Calculations on the aqueous reaction CH3C(O)OOH + H15FSi10 (SMILES F[Si]12[SiH2][SiH]3[SiH2][SiH]([SiH2][SiH]([SiH2]3)[SiH2]1)[SiH2]2) → CH3COOH + H15FOSi10 (SMILES F[Si]12O[SiH2][SiH]3[SiH2][SiH]([SiH2][SiH]([SiH2]3)[SiH2]1)[SiH2]2) (1 mol dm⁻³ in pure water, undissociated forms, no explicit solvent) with r2SCAN-D4/SMD//B3LYP-D4 (remark: checked against only a few measurements) yield a reaction Gibbs energy ΔrG at 25 °C of -482.7 kJ/mol.

Calculations on the SiF3(NH2) + H2O reaction yielding NH3 + SiF3(OH) in water (1 mol dm⁻³ in pure water, undissociated forms, no explicit solvent) with LC-ωPBE-D3(BJ)/SMD//B3LYP-D4 (remark: checked against only a few measurements) yield a reaction Gibbs energy ΔrG at 25 °C of -27.1 kJ/mol.

Calculations on the H2O + SiF2(OH)(SiH3) reaction yielding SiF2(OH)2 + SiH4 in water (1 mol dm⁻³ in pure water, undissociated forms, no explicit solvent) with LC-ωPBE-D3(BJ)/SMD//B3LYP-D4 (remark: checked against only a few measurements) yield a reaction Gibbs energy ΔrG at 25 °C of -110.8 kJ/mol.

With LC-ωPBE-D3(BJ)/SMD//B3LYP-D4, we obtain for the formation of ScFCl(OH)(H2O) and Sc(OH)3(H2O) from HCl and Sc(OH)2(OScF(OH)(H2O))(H2O) in aqueous solution (1 mol dm⁻³ in pure water, undissociated forms, no explicit solvent) (remark: checked against only a few measurements) a reaction Gibbs energy ΔrG at 25 °C of -22.6 kJ/mol.

Calculations on the H2O + Ge(OH)3(GeH3) reaction yielding GeH4 + Ge(OH)4 in water (1 mol dm⁻³ in pure water, undissociated forms, no explicit solvent) with DLPNO-CCSD(T)/CBS//B3LYP-D4 plus ωB97M-V/SMD solvation (remark: checked against only a few measurements) yield a reaction Gibbs energy ΔrG at 25 °C of -6.6 kJ/mol.

With PBE0-D3(BJ)/SMD//B3LYP-D4, we obtain for the SiF3(GeH3) + H2O reaction yielding SiF3(OH) + GeH4 in water (1 mol dm⁻³ in pure water, undissociated forms, no explicit solvent) (remark: checked against only a few measurements) a reaction Gibbs energy ΔrG at 25 °C of -88.8 kJ/mol.

With PBE0-D3(BJ)/SMD//B3LYP-D4, we obtain for the H3PO4 + Si2H6 reaction yielding P(O)(OH)2(OSiH3) + SiH4 in water (1 mol dm⁻³ in pure water, undissociated forms, no explicit solvent) (remark: checked against only a few measurements) a reaction Gibbs energy ΔrG at 25 °C of -60.4 kJ/mol.

Calculations on the aqueous reaction SiF(NH2)2(NHSiH3) + H2SO4 → SiH3(NH2) + SiF(NH2)2(OS(O)2(OH)) (undissociated molecules at 1 mol/L in pure water, no explicit solvent) with PBE0-D3(BJ)/SMD//B3LYP-D4 (remark: checked against only a few measurements) yield a reaction Gibbs energy ΔrG at 25 °C of -80.2 kJ/mol.

With ωB97M-V/SMD//B3LYP-D4, we obtain for the CH3C(O)OOH + SiF3(GeH3) reaction yielding CH3COOH + SiF3(OGeH3) in water (1 mol dm⁻³ in pure water, undissociated forms, no explicit solvent) (remark: checked against only a few measurements) a reaction Gibbs energy ΔrG at 25 °C of -471.3 kJ/mol and a ΔE_elec of reaction of -478.1 kJ/mol.

With PBE0-D3(BJ)/SMD//B3LYP-D4, we obtain for the aqueous reaction PH(O)(OCH2CH3)2 + H2O → CH3CH2OH + PH(O)(OH)(OCH2CH3) (undissociated molecules at 1 mol/L in pure water, no explicit solvent) (remark: checked against only a few measurements) a reaction Gibbs energy ΔrG at 25 °C of -3.9 kJ/mol.

Calculations on the aqueous reaction H2O + SiH(SiH3)(OSiH3)2 → SiH(OH)(OSiH3)2 + SiH4 (undissociated molecules at 1 mol/L in pure water, no explicit solvent) with r2SCAN-D4/SMD//B3LYP-D4 (remark: checked against only a few measurements) yield a reaction Gibbs energy ΔrG at 25 °C of -126.8 kJ/mol.

With LC-ωPBE-D3(BJ)/SMD//B3LYP-D4, we obtain for the aqueous reaction H8N4Si2 (SMILES N[Si]1(N)N[SiH2]N1) + H2O → Si(OH)(NH2)2(NHSiH2NH2) (undissociated molecules at 1 mol/L in pure water, no explicit solvent) (remark: checked against only a few measurements) a reaction Gibbs energy ΔrG at 25 °C of -84.6 kJ/mol.